Simulation summary

| crystal | space group | system | method | result |
|---|---|---|---|---|
| Zr₂MnZn | P4/mmm | - | r2SCAN+rVV10 | DOS within ~0.2 eV of EF 0.766 states/eV per atom; mean Fermi velocity ⟨vF⟩ 3.299 10⁵ m/s |
| TaNbIr₆ | P-6m2 | +4.5% (0001) biaxial strain, out-of-plane dimension fixed | SevenNet-0 (machine-learned potential) | energy difference ΔE with respect to the unstrained lattice 107.4 meV/atom; average in-plane normal stress (+ tensile, − compressive) 21.78 GPa |